First-principles data

According to r²SCAN+rVV10, AgAuCu2Dy4Se6Sr4Te6 (space group Pm, monoclinic) has a formation enthalpy of -1.61 eV/atom. According to HSE06, GeO5Rh2 (space group P-1, triclinic) has a mean atomic volume of 11.0 A^3/atom. At the r²SCAN+U+rVV10 level, the (100) face of strontium nickelate (SrNiO3) (space group C2/m, monoclinic) (no spin) shows an ionization potential (IP) of 4.73 eV. According to r²SCAN, SbSr3Ti (space group P4/nmm, tetragonal) has a mass per unit volume of 3.56 g/cm^3 and a cohesive energy per atom of 2.96 eV/atom. According to r²SCAN+rVV10, Ge4Te3Se (space group R3m) (remark: without spin-orbit coupling) has a calculated band gap of 0.00 eV. At the r²SCAN level, BaBi2O6 (space group P-31m) shows a mass per unit volume of 6.86 g/cm^3, an energy relative to the most stable decomposition products of -9 meV atom⁻¹ and a cohesive energy per atom of 4.10 eV/atom. At the Boltzmann equation in the hybrid HSE06 level, potassium cuprate(III) (KCuO2) (space group Cmcm, orthorhombic) (temperature: 300) shows an average κL at room temperature (HSE06, BTE) of 6.45 W m⁻¹ K⁻¹, a phonon thermal conductivity κph at room temperature in the direction of poorest heat conduction, calculated with HSE06 of 1.78 W m⁻¹ K⁻¹, a lattice thermal conductivity anisotropy κ_max/κ_min at room temperature (HSE06) of 8.3, a mean relative phonon linewidth at room temperature (HSE06) of 2.7 % and a κC/(κP + κC) at room temperature (phonon BTE, HSE06) of 4.79 %. According to isotropic Eliashberg theory in r²SCAN, N5ScTi4 (space group I4/m, tetragonal) (spin-orbit: if heavy) has a superconducting critical temperature Tc from the isotropic Eliashberg equations of 9.7 K. At the r²SCAN level, Ba2NbO6Sb (space group R3, rhombohedral) shows a formation enthalpy of -2.68 eV/atom. At the r²SCAN with the coupling to phonons level, As2Nb3Te2 (space group P-3m1, trigonal) shows a r2SCAN Sommerfeld coefficient of 15.06 mJ/(mol K²). According to r²SCAN, the (11-20) face of Be7MgO8 (space group P3m1, trigonal) has a γ_surf of 1.22 J/m². According to r²SCAN, of the electrons alone, at long wavelengths, calcium metaborate (CaB2O4) (space group P6/mcc, hexagonal) has a birefringence δ of 0.005 and a refractive index (RI) of 1.284.